According to GGA-PBEsol, Ga2AlAs3 (gallium aluminum arsenide) in P3m1, #156 (+2% uniaxial strain along [11-20], other dimensions held) (remark: without LO-TO splitting) has a top optical phonon of 357 cm⁻¹.

According to MACE-MPA-0 (machine-learned potential), La2NiSiS6 in P4/mmm (remark: without LO-TO splitting) has a top optical phonon of 327 cm⁻¹.